{"compound": "rhombohedral La₂BiTe", "space_group": "R-3m, #166", "system": "spin-orbit: if heavy", "method": "the Boltzmann equation for a metal (on r²SCAN's electron-phonon coupling, with PBEsol's spin-orbit correction)", "phonon contribution to the electrical resistivity at room temperature [μΩ cm]": 27.70, "phonon-limited resistivity at room temperature along the most conductive direction (r2SCAN, with any spin-orbit correction) [μΩ cm]": 25.39, "resistivity anisotropy ρ_max/ρ_min (r2SCAN, with any spin-orbit correction)": 1.14, "electron MFP at room temperature (r²SCAN, incl. SOC correction if any) [nm]": 8.4, "electron transport relaxation time τ_tr at room temperature (Drude model, r2SCAN, incl. any SOC correction) [fs]": 13.3, "r2SCAN square-wire resistivity ρ (w = 8 nm, T = 300 K, any SOC correction included) [μΩ cm]": 55.2}
{"compound": "FeRuSi2", "space_group": "Fm-3m", "system": "spin-orbit: if heavy", "method": "phonons alone in r²SCAN, at 300 K", "phonon contribution to the electrical resistivity at room temperature [μΩ cm]": 6.01, "electron MFP at room temperature (r²SCAN, incl. SOC correction if any) [nm]": 47.8}